Simulation summary

bixbyite indium sesquioxide, defect pair of a Zr-for-In substitution and a missing In atom, charge -1, spin 1/2, on the In site with 6 O at a mean 2.18 Å and the In site with 6 O at a mean 2.19 Å, about C1 symmetry, nucleus: In with 6 O at 2.06 to 2.30 Å, 2.3 Å from the atom with the most spin; HSE06 (remark: this charge is never the stable one); quadrupole coupling eQVzz/h of ¹¹⁵In 119 MHz; field-gradient asymmetry η 0.68; net spin on the atom (in its Voronoi cell) -0.006 electrons; net s spin on the atom (in its PAW sphere) -0.006 electrons; net p spin on the atom (in its PAW sphere) -0.006 electrons; net d spin on the atom (in its PAW sphere) 0.002 electrons
titanium disilicide (No. 70), C54 phase with b < a < c, strained uniaxially along the (010) normal, no lateral cell relaxation; r²SCAN; lowest phonon frequency (over a small supercell's wavevectors without the translations, negative if imaginary, at 12% tensile strain) 2.57 THz; lowest phonon frequency (over a small supercell's wavevectors without the translations, negative if imaginary, at 15% tensile strain) 1.03 THz
oxidation of Si(GeH₃)(SiH₃)₂-H (a cluster analogue of SiGe) at its Si-H bond by ethaneperoxoic acid in aqueous media, 3 additional explicit water molecules, 1 M etchant, single-step oxidation; r2SCAN-D4/SMD//B3LYP-D4 (remark: this method missed its lab check; the change with temperature is unreliable; another saddle is lower in this method); log10 of the Eyring rate per bond in s⁻¹ (80 °C, 1 mol/L of etchant) -2.8
hydroxylated α-Al₂O₃(0001) with 15.3 bridging OH per nm², reaction O-Ta(NMe2)4* + H2O → O-Ta(NMe2)3(OH)* + HNMe2 (co-reactant's ligand exchange; following O-H* + Ta(NMe2)5 → O-Ta(NMe2)4* + HNMe2; the grafted Ta is bonded to one O of the surface), A_cell = 1.37 nm²; rev-vdW-DF2//r2SCAN+rVV10 (remark: not checked against measurements); adsorption energy before reaction (negative if bound) -0.62 eV; reaction energy (from the separated reactants to the separated products) -0.80 eV; reaction energy (from the separated reactants to the adsorbed products, before desorption) -1.18 eV; desorption energy of the gaseous product 0.38 eV
4H-silicon carbide (No. 186), Be-for-C substitution, 4H polytype, charge -1, spin 1/2, on the quasi-cubic site of C, about Cs symmetry, nucleus: Si with 4 C at 1.89 to 1.91 Å, 3.15 Å from the atom with the most spin; HSE06; net spin on the atom (in its Voronoi cell) 0.004 electrons; net p spin on the atom (in its PAW sphere) 0.004 electrons
SiFI₂* dissociation to SiFI* + I* on the CoSi₂(110) surface exposing both Co and Si; harmonic transition-state theory on optB88-vdW//rev-vdW-DF2 (remark: the same calculation in rev-vdW-DF2 missed its lab check on barriers); log10 of the forward rate constant in s⁻¹ (200 °C) 11.3; log10 of the forward rate constant in s⁻¹ (300 °C) 11.5; log10 of the forward rate constant in s⁻¹ (400 °C) 11.7; log10 of the backward rate constant in s⁻¹ (300 °C, per site at unit coverages) 10.2
amorphous ternary oxide containing indium and zinc in a mole ratio of 2 to 1, O atom (neighbours Zn at 2.03 Å (which has 4 O), Zn at 2.08 Å (4 O), In at 2.09 Å (5 O), In at 2.17 Å (5 O); 3.36 Å from the defect) at an O vacancy (charge +2; the missing O was bonded to 3 In; nearest metals In at 2.0 Å, In at 2.3 Å, Zn at 3.3 Å, In at 3.3 Å and In at 3.6 Å), 1 eV line broadening, absolute energy scale set by the measured peak of ZnO; LAK with a full core hole on r2SCAN geometries (remark: such values missed their lab check; a learned potential made the glass; the structure isn't a minimum in HSE06; includes a lasting rearrangement of the glass); onset of the O K-edge absorption (where the cross-section reaches 0.25 Mb) 531.25 eV; centroid of the O K-edge absorption (over 528 to 548 eV) 538.41 eV; peak energy of the O K-edge absorption (1st of 5 peaks) 533.1 eV; peak energy of the O K-edge absorption (2nd of 5 peaks) 536.3 eV; peak energy of the O K-edge absorption (3rd of 5 peaks) 538.4 eV; peak energy of the O K-edge absorption (4th of 5 peaks) 542.9 eV
wurtzite GaN with Mg on 16.7% of the cation sites and Si on 16.7% of the cation sites, (0001) film at 0% biaxial strain, one quasi-random Ga32Mg8Si8N48 cell, lowest unconstrained path found for polarization reversal in 48 formula units; PBEsol (remark: not checked against measurements); switching barrier 93.9 meV per formula unit